First-principles data

r²SCAN+rVV10 gives C₁₈H₆F₆N₂O₄ (space group P2₁/c, monoclinic) a shortest C–H distance of 1.08 angstrom, a shortest C–O distance of 1.20 angstrom, a shortest C–N distance of 1.27 angstrom, a shortest C–F distance of 1.33 angstrom and a nearest-neighbour C–C distance of 1.38 angstrom.

r2SCAN meta-GGA gives a single hafnium impurity atom in Ir₃Se₈ (space group R3̄, rhombohedral) (remark: it replaces Ir) an E_sol at the solubility limit of 1.96 eV and a solute-induced volume change of 11.7 Å³ per solute atom.

r²SCAN+rVV10 predicts that a Rb₃BP₂(110) slab (space group C2/c, monoclinic) (top layer RbP, then Rb) has an ESS − EV (filled surface states) of 0.19 eV, a bulk CBM minus lowest unoccupied surface-state energy of 0.20 eV and a scalar surface stress ½ Tr f (positive if tensile) of 0.1 N/m.

r2SCAN meta-GGA gives a Zr₅C₄O(0001) slab (space group R3̄m, rhombohedral) (top layer a half layer of O, then Zr) a vertical relaxation of surface oxygen (negative towards the centre of the slab) of -0.35 angstrom.